Computed values

HSE06 run on intermetallic YPt₂Sn, (10-10) surface slab, ~12 Å thick, outermost Pt replaced by Pd finished: calculated energy band gap = 0.00 eV
HSE06 run on gallium bismuth oxide GaBiO₄ (#65) finished: calculated energy band gap = 0.77 eV